DFT results

When MnFe3Co2 (space group Cmmm) is calculated with PBEsol, the heat of formation is 0.02 eV atom⁻¹.
We ran r²SCAN on Ni incorporated on the Sn sublattice (Ni_Sn) in CoSn2 (space group No. 140) (dopant: Ni, 25%) and found that its N(E) within ~0.4 eV of EF is 0.701 states/eV per atom.
We ran PET-MAD-S 1.6 (machine-learned potential) on Nb2Ta3Al (space group No. 166) and found that its incompressibility is 161 GPa.
We ran PBEsol on In5As2Sb3 (space group No. 12) and found that its cell volume per atom is 25.5 Å³/atom.